crystal & space group & system & theory & result \\
\hline
CuMg4O5 & Pnnm & - & r2SCAN+U & net magnetic moment μ 0.00 μB per atom \\
(010)-oriented triclinic Nb$_{12}$Sn$_7$O$_{44}$ surface & No. 2 & - & G₀W₀@r2SCAN, with the vacuum from r2SCAN & G₀W₀ ionisation potential (IP) 9.24 eV; E$_{vac}$ − E$_{CBM}$ (G_0W_0) 4.75 eV \\
chalcopyrite CdSnP2 & I-42d & (211) surface & r²SCAN & specific surface energy 0.73 J/m2 \\
CsZr4N5 & R-3m & - & r2SCAN, for its lowest face & work function 2.18 eV \\
YAu3Sc2O6 & P63/mcm & - & HSE06 & computed VBM–CBM gap 3.19 eV \\
Sr2Mg12Mn4Rh9Pd8 & R3m & - & r2SCAN+rVV10 & ΔH$_f$ -0.51 eV per atom \\
K4Hg2PoSe & Amm2 & - & r2SCAN+rVV10 & net magnetic moment μ 0.00 μB per atom \\
CuInW2O8 & C2/c & - & HSE06 & ΔH$_f$ -1.81 eV per atom \\
Ti2FeNi & Fm-3m & - & r²SCAN & net magnetic moment μ 0.27 μB per atom \\
cubic Ta$_6$Mg$_7$O$_{15}$ & No. 223 & - & r²SCAN & ΔH$_f$ -2.60 eV per atom \\
cubic AlCu$_4$Sc & No. 216 & - & r²SCAN & bulk modulus 135 GPa \\
orthorhombic SnPbO$_4$ & No. 60 & - & r²SCAN & shear modulus of elasticity 67 GPa; Young's modulus 176 GPa \\